Task: estimate the PBE+D3 result for trigonal Zn2AsI (space group P3m1).
Answer: average volume per atom 27.5 A^3/atom

Q: What does PET-MAD-S 1.6 (machine-learned potential) give for AlWN2 (space group R-3m)?
A: The bulk elastic modulus is 329 GPa.

Task: estimate the PBE+D3 result for BiPO4 (space group Cmcm).
Answer: conduction-band effective mass 0.56 m_0

Q: What does PBEsol give for trigonal MoW2O9 (space group P-3m1) (+1.6% axial strain along [0001] at fixed cross-section)?
A: The calculated VBM–CBM gap is 0.27 eV.

Task: estimate the PET-OMAD-S (machine-learned potential) result for monoclinic WTa3C4 (space group C2/m) (+1.5% equibiaxial strain in (001)).
Answer: strain energy per atom 7.972 meV atom⁻¹ and half-trace of the in-plane stress tensor (compression negative) 7.801 GPa

Task: estimate the PBE+D3(BJ) result for InGa7Se4S4 (space group Cm).
Answer: direction-averaged hole mass mh (harmonic mean) 0.305 m_0

Task: estimate the PET-OMAD-S+D3(BJ) (machine-learned potential) result for monoclinic AlAuCl2Br2 (space group Cm).
Answer: average volume per atom 24.1 A^3/atom

Task: estimate the PBE result for tetragonal TaSbO5 (space group I4mm) (pressurized to 5 GPa).
Answer: calculated direct band gap 2.200 eV

Q: What does LDA give for tetragonal Ni6FeMn (space group P4/mmm) (+1.6% equibiaxial strain in (001))?
A: The average volume per atom is 10.4 A^3/atom.

Q: What does LDA give for hexagonal RuScP (space group P-62m) (+2% equibiaxial strain in (0001))?
A: The DOS near EF (about ±0.2 eV) is 0.361 states/eV per atom.

Task: estimate the PBEsol+D3(BJ) result for rhombohedral AlCuSSe (space group R3m) (-0.75% equibiaxial strain in (11-20)).
Answer: average volume per atom 19.1 A^3/atom

Task: estimate the PET-OMAD-S (machine-learned potential) result for tetragonal Hf2SrBaO6 (space group P4/mmm) (+2% equibiaxial strain in (001)).
Answer: strain energy per atom 12.54 meV atom⁻¹ and half-trace of the in-plane stress tensor (compression negative) 6.865 GPa